First-principles data

r²SCAN+rVV10 gives Ba2GeSbAs (P21/m) a quadrupole coupling size (Sb) of 367 MHz, a highest NQR line (Sb) of 98.6 MHz, a field gradient Vzz (As) of 17.1 ×10²¹ V/m², a field gradient's asymmetry (As) of 0.28, a quadrupole coupling size (As) of 129 MHz and a highest NQR line (As) of 65.2 MHz.